Simulation summary

With r²SCAN, we obtain for a neutral vacant Ag site (next to 5 Ag, 1 Ru and 8 Sc) in tetragonal Sc4RuAg3 (space group P4/mmm, tetragonal) (32-atom cell) a mean density of states in a window of roughly ±0.4 eV centred on EF of 0.752 states/eV per atom.

With r²SCAN, we obtain for monoclinic ordered Pb2CdTe2.5Se0.5 (space group C2/m, monoclinic) a ρ_calc of 7.697 g/cm^3, an average nearest-neighbor distance of 3.035 Å, an a-axis lattice constant of 7.836 Å, a b-axis lattice constant of 13.33 Å, a unit-cell edge length c of 7.832 Å and a β (conventional cell) of 111.0 deg.

Calculations on rhombohedral RhPd4 (space group R-3m, rhombohedral) with GGA-PBEsol yield a B0 of 221 GPa.

Calculations on tetragonal SrRuIrGa2 (space group I-4m2, tetragonal) with PET-OMat-S (machine-learned potential) yield an elastic constant C44 of 16.70 GPa, a VRH Poisson's ratio of 0.339, a speed of sound (longitudinal, polycrystalline) of 3.377 km s⁻¹, a transverse acoustic velocity vT in polycrystalline form of 1.665 km s⁻¹ and a θD from elastic constants of 206.1 K.